[r2SCAN ΔSCF on r2SCAN+rVV10 geometries] clean a-InGaZnO₄ slab, surface Zn atom (bonded to 3 O, and to F of the adsorbate; 1.8 Å below the adsorbate-free surface's top heavy atom) beside intact adsorbed ClF3, coverage 0.86 per nm² (remark: its lab check passed, but had no case like this; one small patch, and a learned potential made the glass; partly dissociated, with a bond stretched by over 18%; its calibration, in a metal, may not carry over; at best metastable, as a reacted form is lower): core-level Zn 2p3/2 binding energy (from the vacuum level of the adsorbate-free surface, calibrated to one measured line) = 1027.67 eV
[HSE06 ΔSCF on r2SCAN+rVV10 geometries] hydroxylated wurtzite ZnO(0001), with 5.6 bridging OH per nm², surface Zn atom (bonded to 3 O, and to S of the adsorbate; 1.1 Å below the adsorbate-free surface's top heavy atom) beside reacted H2S (split into SH (on Zn) and H (on O)), coverage 0.92 per nm² (remark: its lab check passed, but had no case like this; the slab has an unscreened polarization field; the slab's own field lowers the top's lines by roughly 0.2 eV against the substrate's; its calibration, in a metal, may not carry over; other products may be lower): core-level Zn 2p3/2 binding energy (from the vacuum level of the adsorbate-free surface, calibrated to one measured line) = 1024.51 eV